DFT results

Task: estimate the ωB97M-V without VV10//ωB97X-D3(BJ) result for gaseous MgCl(NH2) (name: amidochloromagnesium) (remark: not checked against measurements).
Answer: mean static electronic polarizability 6.97 Å³

Task: estimate the ωB97M-V without VV10//ωB97X-D3(BJ) result for gaseous Ru(C6H6)(cod) (name: (benzene)(1,5-cyclooctadiene)ruthenium) (remark: not checked against measurements).
Answer: mean static electronic polarizability 27.4 Å³

Q: What does ωB97M-V without VV10//ωB97X-D3(BJ) give for gaseous AlMe2(dmae) (name: (2-dimethylaminoethoxo)dimethylaluminium) (remark: not checked against measurements)?
A: The mean static electronic polarizability is 16.2 Å³.

Task: estimate the ωB97M-V without VV10//ωB97X-D3(BJ) result for gaseous MoCpF2 (name: (cyclopentadienyl)difluoromolybdenum) (remark: not checked against measurements; a ground state's spin is unsure).
Answer: mean static electronic polarizability 12.8 Å³

Q: What does ωB97M-V without VV10//ωB97X-D3(BJ) give for gaseous ZrH2F (name: fluorodihydridozirconium) (remark: not checked against measurements)?
A: The mean static electronic polarizability is 8.47 Å³.

Q: What does ωB97M-V without VV10//ωB97X-D3(BJ) give for gaseous Si(OEt)4 (name: tetraethoxysilane (TEOS)) (remark: not checked against measurements)?
A: The mean static electronic polarizability is 20.2 Å³.

Task: estimate the ωB97M-V without VV10//ωB97X-D3(BJ) result for gaseous GaHF (name: fluorohydridogallium) (remark: not checked against measurements).
Answer: mean static electronic polarizability 5.05 Å³

Q: What does ωB97M-V without VV10//ωB97X-D3(BJ) give for gaseous Ni(CO)3(thf) (name: tricarbonyl(tetrahydrofuran)nickel) (remark: not checked against measurements)?
A: The mean static electronic polarizability is 18.4 Å³.

Task: estimate the ωB97M-V without VV10//ωB97X-D3(BJ) result for gaseous In(hfac) (name: (hexafluoroacetylacetonato)indium) (remark: not checked against measurements).
Answer: mean static electronic polarizability 17.2 Å³

Task: estimate the ωB97M-V without VV10//ωB97X-D3(BJ) result for gaseous GeMeBr3 (name: tribromo(methyl)germane) (remark: not checked against measurements).
Answer: mean static electronic polarizability 16.1 Å³

Q: What does ωB97M-V without VV10//ωB97X-D3(BJ) give for gaseous Ta(NtBu)Cl3 (name: (tert-butylimido)trichlorotantalum) (remark: not checked against measurements)?
A: The mean static electronic polarizability is 21.0 Å³.

Task: estimate the ωB97M-V without VV10//ωB97X-D3(BJ) result for gaseous MoO2(acac) (name: (acetylacetonato)dioxomolybdenum) (remark: not checked against measurements).
Answer: mean static electronic polarizability 16.8 Å³

Q: What does ωB97M-V without VV10//ωB97X-D3(BJ) give for gaseous CuCp(SMe2) (name: (cyclopentadienyl)(dimethyl sulfide)copper) (remark: not checked against measurements)?
A: The mean static electronic polarizability is 18.7 Å³.

Task: estimate the ωB97M-V without VV10//ωB97X-D3(BJ) result for gaseous CFClBr (name: bromochlorofluoromethyl radical) (remark: not checked against measurements).
Answer: mean static electronic polarizability 7.58 Å³

Q: What does ωB97M-V without VV10//ωB97X-D3(BJ) give for gaseous BCl2(NEtMe) (name: dichloro(ethylmethylamino)borane) (remark: not checked against measurements)?
A: The mean static electronic polarizability is 13.1 Å³.

Task: estimate the ωB97M-V without VV10//ωB97X-D3(BJ) result for gaseous GaF2Br (name: bromodifluorogallium) (remark: not checked against measurements).
Answer: mean static electronic polarizability 6.84 Å³

Q: What does ωB97M-V without VV10//ωB97X-D3(BJ) give for gaseous LaI2(OH) (name: hydroxodiiodolanthanum) (remark: not checked against measurements)?
A: The mean static electronic polarizability is 18.3 Å³.

Q: What does ωB97M-V without VV10//ωB97X-D3(BJ) give for gaseous Mo(NtBu)2Me2 (name: bis(tert-butylimido)dimethylmolybdenum) (remark: not checked against measurements)?
A: The mean static electronic polarizability is 28.7 Å³.

Task: estimate the ωB97M-V without VV10//ωB97X-D3(BJ) result for gaseous ZrCp(NH2)3 (name: triamido(cyclopentadienyl)zirconium) (remark: not checked against measurements).
Answer: mean static electronic polarizability 18.1 Å³

Task: estimate the ωB97M-V without VV10//ωB97X-D3(BJ) result for gaseous TeHBr (name: bromohydridotellurium) (remark: not checked against measurements).
Answer: mean static electronic polarizability 9.45 Å³

Task: estimate the ωB97M-V without VV10//ωB97X-D3(BJ) result for gaseous GeCl3(NC4H8) (name: trichloro(pyrrolidino)germane) (remark: not checked against measurements).
Answer: mean static electronic polarizability 18.4 Å³

Task: estimate the ωB97M-V without VV10//ωB97X-D3(BJ) result for gaseous GaH(OtBu) (name: (tert-butoxo)hydridogallium) (remark: not checked against measurements).
Answer: mean static electronic polarizability 13.5 Å³

Task: estimate the ωB97M-V without VV10//ωB97X-D3(BJ) result for gaseous Sr(allyl) (name: (allyl)strontium) (remark: not checked against measurements).
Answer: mean static electronic polarizability 29.6 Å³

Q: What does ωB97M-V without VV10//ωB97X-D3(BJ) give for gaseous ZrCl4(thf) (name: tetrachloro(tetrahydrofuran)zirconium) (remark: not checked against measurements)?
A: The mean static electronic polarizability is 21.8 Å³.